Calculated properties

crystal  symmetry  case  method  shortest B–C bond length at the defect [angstrom]  average B–C bond length (3 bonds) for the defect B atom farther from its nearest C [angstrom]  net integrated spin magnetization [μ_B]
3C-SiC  No. 216  defect pair of a boron-for-silicon substitution and a boron-for-silicon substitution, polytype 3C, total charge Q = 0, local symmetry Cs  DFT (r2SCAN)  1.601  1.641  0